DFT results

| crystal | system | theory | remark | result |
|---|---|---|---|---|
| gaseous AlCl2(OSiMe3) | name: dichloro(trimethylsiloxo)aluminium | ωB97M-V//ωB97X-D3(BJ) | - | carbon 2p content of the orbital vacated by vertical electron removal 56 %; oxygen 2p content of the orbital vacated by vertical electron removal 20 %; silicon 3p content of the orbital vacated by vertical electron removal 9 %; hydrogen 1s content of the orbital vacated by vertical electron removal 6 %; root-mean-square radius of the orbital emptied on vertical ionisation 2.0 Å |
| an extra Ca atom in amorphous SiO2 | mean over cells' lowest sites | DD-PBE0 on r2SCAN geometries | not checked against measurements; a learned potential made the glass | E(+2/0) - E_VBM 6.75 eV |